{"compound": "SnSi5C3Ge3", "space_group": "P3m1", "method": "DFT-PBE", "V/N [Å³/atom]": 17}
{"compound": "Hf2TaTiO8 (hafnium tantalum titanium oxide)", "space_group": "Pmm2", "method": "DFT (LDA)", "largest local spin magnetic moment μ_spin [μ_B]": 0.745}
{"compound": "intermetallic Mn3Ga", "space_group": "P21/m", "experiment": "Mn3Ga (D0_22, I4/mmm): ordered moment = 3.29 μB (for Mn, 2b site, total magnitude, tilted 21 deg from c-axis, neutron diffraction)", "method": "DFT-PBE", "remark": "doubtful: the run may have ended in a false, metastable or unconverged electronic or spin state", "density of states N(E) averaged over approximately E_F ± 0.2 eV [states/eV per atom]": 0.821, "largest local spin magnetic moment μ_spin [μ_B]": 2.661}
{"compound": "HfTi2VO8 (hafnium titanium vanadium oxide)", "space_group": "Cmmm", "system": "-0.8% isotropic strain within the (010) plane", "method": "DFT (LDA)", "V/N [Å³/atom]": 10}